compound  system  functional  remark  result
dissociation of adsorbed Cp into adsorbed cyclo[CCHCHCHCH] and an adsorbed H atom on Ru(10-15)  -  harmonic transition-state theory on r2SCAN+rVV10//rev-vdW-DF2  the same calculation in rev-vdW-DF2 missed its lab check on barriers  log10 of the forward rate constant in s⁻¹ at 200 °C 11.5; log10 of the forward rate constant in s⁻¹ at 300 °C 11.8; log10 of the forward rate constant in s⁻¹ at 400 °C 12.0; log10 of the reverse rate constant in s⁻¹ at 300 °C, per site at unit coverages 6.3
amorphous SiO2 with 4.1 OH per 100 Å² of surface  reaction O-H* + MoO2Cl2 → O-MoO2Cl* + HCl at a full inhibitor layer of aniline (bound by aniline + OH* → C6H6N* + H2O; 3.4 per nm²), less one molecule per cell,, cell footprint 1.45 nm²  r2SCAN+rVV10  one patch of a glass that a learned potential made; the slab has a lower form  Bader charge on the reacting Mo atom in the transition state 2.56 e; Bader charge on the reacting Cl atom in the transition state -0.60 e
amorphous form of InGaZnO4  O atom (neighbours Zn at 1.97 Å (which has 4 O), Ga at 1.99 Å (5 O), In at 2.13 Å (5 O), Zn at 2.16 Å (5 O)), pristine, quenched model 2, 1 eV broadening, energies calibrated against the measured ZnO peak  r2SCAN with half a core hole  not checked against measurements; a learned potential made the glass  O K-edge absorption cross section at the 1st of 2 peaks 0.79 Mb; X-ray absorption cross-section σ at the 2nd of 2 O K-edge peaks 1.22 Mb
SiH4 adsorbed on a bare amorphous HfO2 slab  molecular adsorption, coverage 0.84 nm⁻²  r2SCAN+rVV10  one small patch, and a learned potential made the glass; at best metastable, as a reacted form is lower in r2SCAN+rVV10  slab deformation energy 1.54 eV; adsorbate distortion energy 2.35 eV; interaction energy of the strained adsorbate and surface in the distortion/interaction analysis -4.76 eV; E_c^nl contribution to E_ads -0.28 eV; change in zero-point vibrational energy on adsorption 0.14 eV; maximum harmonic frequency of the adsorbate 2200 cm^-1
bare Cu(111)  surface Cu atom (bonded to 9 Cu, and to O of the adsorbate; 0.1 Å above the adsorbate-free surface's top heavy atom) beside intact adsorbed iPrOH, coverage 1.14 per nm²  r2SCAN ΔSCF on r2SCAN+rVV10 geometries  -  Cu 2p3/2 BE (vs. E_F, one-point calibration to experiment) 932.42 eV; Cu 2p3/2 binding energy shift relative to the substrate peak -0.38 eV; Cu 2p3/2 CLS in the initial-state approximation, relative to the substrate peak -0.38 eV; final-state contribution to the Cu 2p3/2 core-level shift relative to the substrate peak 0.00 eV